CdKP (P6₃/mmc, no. 194) | HSE06 hybrid DFT | calculated band gap 1.03 eV
Co₂VTi₃O (Fd3̄m, no. 227) | DFT (PBEsol) | bulk modulus 214 GPa
SiAs₂Se₄(201) slab (P4₂/m, no. 84) | r2SCAN+rVV10 | surface energy 0.37 J/m2
CaLa2Al3O9 (P-3c1) | r2SCAN meta-GGA | shear modulus 103 GPa | Young's modulus 264 GPa
HfSi(111) slab (Cmcm, no. 63) | r2SCAN meta-GGA | adsorption energy of whole NH3 in r2SCAN -1.09 eV
HgCu₂O₄ (I4₁/a, no. 88) | r2SCAN meta-GGA | shear modulus 43 GPa | Young's modulus 118 GPa
Cd6GeTe8 (Imm2), (301) surface | r2SCAN+rVV10 | surface energy 0.29 J/m2
chalcopyrite GaInP₂, face: (0 0 1) | r2SCAN+rVV10 | mean surface energy of the equilibrium shape 0.94 J/m² | share of the equilibrium shape on its main form of face 63 % | flatness of the equilibrium shape 1.01 | elongation of the equilibrium shape 1 | sphericity of the equilibrium shape 0.92 | formation energy of a 5 nm particle -0.245 eV per atom
LiBS₂ (I4̄2d, no. 122) | a calculation of effective masses (r2SCAN on HSE06's structure, without spin-orbit coupling) | density-of-states mass of the electrons 0.43 mₑ | density-of-states mass of the holes 0.53 mₑ | mean hole mass 0.55 mₑ | electrons' least distance to the next band, among the states near their edge 2.38 eV | electron mass in the lightest direction 0.31 mₑ | electron mass in the heaviest direction 0.51 mₑ
Ni13Ir2O16 (R-3m) | r2SCAN+U | bulk modulus 197 GPa
Ni5Cu12O (P-4m2) | r2SCAN meta-GGA | calculated band gap 0.00 eV
MoBO₃ (R3̄c, no. 167) | r2SCAN+U | volume 10.2 Å³/atom
Zn₇Mg₅O₁₂(001) slab (Pm, no. 6) | r2SCAN+rVV10 (remark: about 0.5 eV less on a face of like energy) | semilocal ionisation energy 6.60 eV | semilocal electron affinity 4.25 eV
YNdCs₂Te₄ (P2/m, no. 10) | HSE06 hybrid DFT (remark: 4f levels left out) | calculated least direct gap 1.96 eV | calculated band gap with spin-orbit coupling 1.67 eV
AlBeZnPN₄(101) slab (I4̄, no. 82) | r2SCAN meta-GGA (remark: may be polar) | surface energy 2.72 J/m2
AcSi₂(105) slab (I4₁/amd, no. 141) | r2SCAN+rVV10 | work function 3.47 eV